Computed values

In₂AsSb (C222, orthorhombic) by DFT (LDA) → mean atomic volume 24.0 Å3/atom